crystal  system  theory  remark  min. distance to a surface tungsten atom [Å]  Bader charge transfer from the cluster to the support (positive when the cluster loses electrons) [e]  net spin magnetization of the cluster by Hirshfeld partitioning [μ_B]
Ru_2/(2×1)-O/W(110) (θ_O = 0.5 ML, O at 3-fold hollow sites)  lowest-energy isomer located, incl. any surface reaction  r2SCAN+rVV10  may include a change of the surface itself; it reacts with the surface, and a lower structure may well be missing  2.36  -0.92  1.0